{"formula": "TiSi2-type titanium digermanide", "case": "(001) face, 4.4 Å film", "xc": "PBEsol", "mean distance to the nearest neighbour [Å]": 2.582, "distance between the film's outermost nuclei [Å]": 2.359, "shortest distance between two atoms [Å]": 2.579}
{"formula": "Mn5Si3-type pentaniobium trisilicide", "case": "Bi_Si defect, 8.33% Bi", "xc": "r²SCAN+SOC", "remark": "doubtful: the average over energy may be far from the value at the Fermi level itself, and can even change the other way", "density of states within about 0.4 eV of the Fermi level [states/eV per atom]": 0.551}
{"formula": "La2YIn3Te6", "sg": "C2/m, No. 12", "case": "neutral Te_i defect, 36-atom cell, from the pure elements", "xc": "PET-OMat-S (machine-learned potential)", "formation energy [eV]": 1.00}
{"formula": "Sc4IrCu2In", "sg": "R-3m, No. 166", "xc": "r²SCAN", "density of states within about 0.4 eV of the Fermi level [states/eV per atom]": 0.588}
{"formula": "W2B3", "sg": "Imm2, No. 44", "case": "(010) face, 12.3 Å film", "xc": "r²SCAN+SOC", "density of states within about 0.2 eV of the Fermi level [states/eV per atom]": 0.348}
{"formula": "Rh2Co", "case": "(0001) film, about 13 Å thick ({111} on the underlying cubic axes), with Ag for the outermost Rh", "xc": "PBEsol", "remark": "doubtful", "magnetic moment [μB/atom]": 0.80}
{"formula": "Ca3Au4Sn", "sg": "R-3m", "xc": "r²SCAN", "lattice constant a [Å]": 5.025, "lattice constant c [Å]": 24.78}
{"formula": "Ti2GaN", "sg": "P63/mmc, No. 194", "xc": "LDA", "density of states within about 0.4 eV of the Fermi level [states/eV per atom]": 0.436}
{"formula": "TaWSi", "sg": "Pnma, No. 62", "case": "neutral Ta_Si defect, 24-atom cell", "xc": "r²SCAN", "mean outward shift of the defect site's first shell of neighbours [Å]": 0.090, "largest shift of a host atom [Å]": 0.128}
{"formula": "SrCa2Zn5Ga4", "sg": "C2, No. 5", "xc": "PBEsol", "longitudinal speed of sound in a polycrystal [km/s]": 4.364, "transverse speed of sound in a polycrystal [km/s]": 2.525, "elastic Debye temperature [K]": 313.3}
{"formula": "ordered Hf0.75Ti0.25SSe", "sg": "P-3m1, No. 164", "case": "neutral S_i defect, 36-atom cell", "xc": "N12-SX", "calculated widest gap near the Fermi level [eV]": 0.527, "calculated gap between filled and empty levels [eV]": 0.527}
{"formula": "CaMgTaN3", "sg": "P21/m, No. 11", "case": "(100) face, 11.5 Å film", "xc": "HSE06", "electron affinity [eV]": 1.82}
{"formula": "YNbN2O", "sg": "Pmc21, No. 26", "xc": "r²SCAN", "formation energy [eV/atom]": -2.11}
{"formula": "Li2BaAs2", "sg": "I4/mmm, No. 139", "case": "(100) face, 13.5 Å film", "xc": "HSE06", "mean distance to the nearest neighbour [Å]": 2.683, "distance between the film's outermost nuclei [Å]": 12.28, "shortest distance between two atoms [Å]": 2.442}
{"formula": "Ti2V3Al", "sg": "Amm2, No. 38", "xc": "r²SCAN", "mean distance from Ti to its 8 nearest neighbours [Å]": 2.711}
{"formula": "AgCu4F8", "sg": "C2/m, No. 12", "case": "neutral Ag_Cu defect (site 1 of 2), 26-atom cell", "xc": "r²SCAN", "net spin moment of the cell [μB]": 6, "largest spin moment on one atom [μB]": 0.737}